DFT results

We ran DD-PBE0 on r2SCAN+rVV10 geometries on perovskite BaTiO3 with 1 Ga for Ti and 1 F for O in 8 formula units (lowest arrangement found, stress-free, space group Cm) (remark: not checked against measurements) and found that its calculated band-gap energy is 3.59 eV.

We ran optB88-vdW//r2SCAN+rVV10 on the reaction Mo(PhEt)2 → Mo(PhEt)* + PhEt (Mo(PhEt)2 = bis(ethylbenzene)molybdenum) on a-Ta2O5 with a surface OH coverage of 4.7 per nm² (1.27 nm² cell) (remark: r2SCAN+rVV10 missed its lab check on barriers; a lower path may exist; from a constrained structure, not a true saddle; one patch of a glass that a learned potential made; the slab has a lower form) and found that its energy of the transition state with respect to the separated reactants is 0.81 eV.

When TiP-type zirconium monoarsenide (P63/mmc, No. 194) (r2SCAN structure) is calculated with LAK + Boltzmann transport with a constant mean free path (remark: the same calculation in r2SCAN missed its lab check), the Hall carrier concentration n_H at 295 K (from the magnitude of the mean R_H) is 0.637 ×10²² cm⁻³ and the Hall mobility per nm of mean free path at 295 K is 3.62 cm²/(V s).

When a Zn atom (bonded to 4 O; 2.97 Å from the defect) at an O vacancy (charge +2; the missing O was bonded to 4 Zn; nearest metals Zn at 1.7 Å, Zn at 2.1 Å, Zn at 2.9 Å, Zn at 2.9 Å and Zn at 3.0 Å) in amorphous In-Zn mixed oxide with a molar In-to-Zn ratio of 1:5 is calculated with HSE06 on r2SCAN geometries (remark: such values missed their lab check; a learned potential made the glass), the ⁶⁷Zn quadrupolar coupling constant C_Q is 17.0 MHz.

When the reaction Hf(NMe2)4 → Hf(NMe2)3* + NMe2* (dissociative adsorption) on GaAs(110) surface without adsorbates (1.35 nm² cell) is calculated with r2SCAN+rVV10 (remark: the saddle may be that of another motion), the difference in zero-point energy between the transition state and the adsorbed state is -0.03 eV and the zero-point energy correction to the transition-state energy relative to the separated reactants is 0.03 eV.

When P on Si's site next to S on O's site in α-quartz SiO2 (P3221) (charge +1) is calculated with r²SCAN (remark: such values missed their lab check), the O 1s initial-state CLS (binding-energy scale, perfect-crystal reference) of one atom at a distance of 3.3 Å from the defect centre is 1.00 eV, the Si 2p initial-state CLS (binding-energy scale, perfect-crystal reference) of one atom at a distance of 3.3 Å from the defect centre is 1.27 eV, the O 1s initial-state CLS (binding-energy scale, perfect-crystal reference) of one atom at a distance of 3.4 Å from the defect centre is 1.06 eV, the O 1s initial-state CLS (binding-energy scale, perfect-crystal reference) of one atom at a distance of 3.5 Å from the defect centre is 1.01 eV, the initial-state ΔE_B(O 1s), defective minus perfect crystal, for a single atom 3.6 Å from the defect centre (lower signed value of 2 site types there) is 0.63 eV and the O 1s BE shift vs. defect-free bulk in the initial-state approximation (single atom 3.6 Å from the defect centre, higher-valued of 2 environments at this distance) is 0.92 eV.

When HCOOH(a) → CHOH(a) + O(a) on the Mo(110) surface with a preadsorbed chlorine density of 5.3 atoms/nm² (1.12 nm² cell) is calculated with r2SCAN+rVV10//rev-vdW-DF2 (remark: the same calculation in rev-vdW-DF2 missed its lab check on clean surfaces' barriers; the layer rearranges into a higher form than its reference, and a lower one may exist; the barrier may be too high, as the path starts above the reactants' lowest state), the intrinsic activation energy of the surface step, from the adsorbed reactant is 0.40 eV.

We ran r2SCAN+rVV10 on am-GeS2 (remark: a learned potential made the glass) and found that its mass density is 2.77 g/cc.